First-principles data

According to r²SCAN-D4//ωB97X-D3(BJ), the electron-induced dipolar dissociation of gaseous H2CN into CH2⁻ and N⁺ (parent molecule: methaniminyl radical) (remark: not checked against measurements) has an Eth (thermochemical, 0 K) of 20.50 eV. According to ωB97M-V//ωB97X-D3(BJ), the gas-phase dissociative electron attachment e⁻ + ZnMe(hmds) → ZnMe⁻ + hmds (hmds: bis(trimethylsilyl)amido) (remark: not checked against measurements) has an Eth (thermochemical, 0 K) of 3.26 eV. At the rev-vdW-DF2 level, the reaction CH2CO* → CH2* + CO* on Rh(111) shows a C···C distance in the TS, breaking bond of 1.78 Å, a magnitude of the TS imaginary frequency with the slab atoms held fixed of 421 1/cm, a total net Bader charge of the adsorbed species in the TS geometry of -0.29 e and a change in forward activation energy on including zero-point energy of -0.10 eV. At the r²SCAN-D4//ωB97X-D3(BJ) level, gaseous PH(NHMe)2 (name: bis(methylamino)phosphine) (remark: not checked against measurements) shows a vertical ionisation energy (VIE) of 8.19 eV and an adiabatic ionisation potential (AIP) of 7.38 eV. At the HSE06 (relaxed in HSE06) level, substitutional N at the O site in a-InGaZnO with In:Ga:Zn = 5:1:6 (O position, pre-defect bond distances (Å): 1.97 (Zn), 2.05 (In), 2.12 (In), 2.33 (Zn)) (remark: a learned potential made the glass; not checked against measurements, and a related check on crystals missed; one site in one model) shows an effective correlation energy U_eff of -0.10 eV. At the LAK on r²SCAN geometries level, an O atom (bonded to 2 In, 1 Ga and 1 Zn; 3.42 Å from the defect) at an O vacancy (charge 0; the missing O was bonded to 2 Ga and 1 Zn; nearest metals Ga at 2.3 Å, Zn at 2.7 Å, Ga at 3.1 Å, Ga at 3.2 Å and Zn at 3.5 Å) in a-InGaZnO4 (remark: such values missed their lab check; a learned potential made the glass; includes a lasting rearrangement of the glass) shows a ¹⁷O quadrupolar coupling constant C_Q of -3.10 MHz. According to r²SCAN on r²SCAN+rVV10 geometries, a C atom (in CH3; bonded to 3 H, and to Ir of the surface) of the adsorbed product of the step Pt(MeCp)Me3 → Pt(MeCp)Me2* + Me* on adsorbate-free Ir (111) facet (areal coverage of 0.98 per square nanometer) (remark: the product may have lower forms) has a ground-state partial charge on C from Bader analysis of -0.15 e, a Bader charge on C in the core-hole state, including the charge of the hole of -1.10 e and an increase in the adsorbate's Bader electron population with the core hole (an overestimate of the charge transfer) of 0.80. According to r²SCAN on r²SCAN+rVV10 geometries, an N atom (bonded to 2 H and N, and to Si of the surface; donating an H bond to N) of intact adsorbed N2H4 on Si3N4 (amorphous, 4.3 NH2 + 4.3 NH per nm²) (areal coverage of 0.86 per square nanometer) (remark: one small patch, and a learned potential made the glass; the surface is metastable, as it has a lower form) has a ground-state partial charge on N from Bader analysis of -0.98 e, a Bader charge on N in the core-hole state, including the charge of the hole of -1.07 e and an increase in the adsorbate's Bader electron population with the core hole (an overestimate of the charge transfer) of 0.22. According to ωB97M-V/SMD//B3LYP-D4 with no outer waters, [Ni(C4H5NO4)(H2O)3] dissolved in water (octahedral, triplet, ligand bound by 1 amine N and 2 carboxyl O; ligand, in any protonation state: iminodiacetate) has an ε_HOMO of -9.442 eV, an E(LUMO) (may correspond to a diffuse state) of 0.575 eV, a continuum solvation free energy ΔG_solv of -289.2 kJ/mol and a molecular electric dipole moment of 22.88 D. At the r²SCAN+rVV10 level, the reaction O(surface) + F2(g) → 2 F(surface) + 1/2 O2(g) on initially bare bixbyite In2O3(111), after replacing 10.1 O per nm² by 2 F each (1.78 nm² cell) (remark: not checked against measurements; a rebuilt layer, which a real surface needn't reach) shows an average reaction energy from zero to this coverage of -4.70 eV. According to rev-vdW-DF2//r²SCAN+rVV10, tetrakis(dimethylamido)molybdenum adsorbed on a full inhibitor layer of bis(dimethylamino)dimethylsilane (bound by SiMe2(NMe2)2 → SiC6H17N2* + ½ H2; 2.0 per nm²) on bare (110) face of molybdenum (slab cell with a surface area of 1.54 nm²) (remark: not checked against measurements; its electronic state is in doubt) has an E_ads of the molecule (negative = bound) of -0.46 eV. At the B3LYP-D4/C-PCM with 12 explicit outer waters level, [Pd(OH)(H2O)3]+ in aqueous media (sq. planar, 2S + 1 = 1) shows a mean bond length ⟨Pd–OH⟩ of 1.992 Å, an average Pd–O distance to the coordinated water molecules of 2.061 Å, an average number of hydrogen bonds donated to outer-sphere water molecules of 7 and an average number of hydrogen bonds accepted from outer-sphere water molecules of 3.7. According to ωB97M-V//ωB97X-D3(BJ), the gas-phase dissociation YCl2(OEt) → YCl(OEt) + Cl (remark: not checked against measurements) has a bond cleavage energy at 0 K of 5.36 eV. According to scalar-relativistic Hartree-Fock, an isolated pair of neutral P and I atoms (lowest electronic state found, relative to the separate atoms) (remark: not checked against measurements) has an interaction energy ΔE_int at 1.2 Å of 71.32 eV, an interaction energy ΔE_int at 1.3 Å of 49.09 eV, an interaction energy ΔE_int at 1.4 Å of 33.10 eV, an interaction energy ΔE_int at 1.5 Å of 21.76 eV, an interaction energy ΔE_int at 1.6 Å of 13.87 eV and an interaction energy ΔE_int at 1.8 Å of 4.819 eV. At the r²SCAN+rVV10 level, the reaction Si-O + H2O → Si-OH + H-O of one molecule with one Si-O bond in Si4O5N2 (amorphous) (single typical site: bond length 1.62 Å, Si under attack with 3 O and 1 N neighbors, departing O with 2 Si neighbors and a bond angle of 124°) (remark: a learned potential made the glass) shows a ZPE(pre-reaction complex) − ZPE(free molecule) − ZPE(empty glass) of 0.09 eV. At the HSE06 ΔSCF on r²SCAN+rVV10 geometries level, an N atom (bonded to 2 C and Hf; one of 2 alike) of intact adsorbed Hf(NMe2)4 on amorphous HfO2 with 6.7 OH per nm² (coverage 0.84 per nm²) (remark: its lab check passed, but had no case like this; one small patch, and a learned potential made the glass; at best metastable, as a reacted form is lower; a bond of the surface opens) shows a N 1s core-level binding energy (CLBE, from the surface's pre-adsorption vacuum level, aligned to one measured peak) of 402.25 eV.